DFT results

At the r2SCAN + spin-orbit coupling level, CaCu2Ge2 (calcium copper germanide) (I4/mmm, #139) (remark: The undoped crystal's own electrons and holes change the coefficient by 10 μV/K or more up to 10²¹ per cm³ at 300 K, up to 10²¹ at 600 K and up to 10²¹ at 900 K, and the second set's often at heavier doping and lower temperature too. Those values hang on the overlap, and on giving electrons and holes the same relaxation time. r2SCAN can close a real gap) shows an intrinsic Seebeck coefficient at room temperature of 2 μV/K, an intrinsic Seebeck coefficient at 600 K of 4 μV/K and an intrinsic Seebeck coefficient at 900 K of 5 μV/K.